According to HISS, MoGeSi (C2/m) has a density of states within about 0.2 eV of the Fermi energy of 0.050 states/eV per atom. At the optB88-vdW level, Zr6NiGa2 (P-62m) (external pressure of 2 GPa) shows a density of states within about 0.2 eV of the Fermi energy of 1.122 states/eV per atom.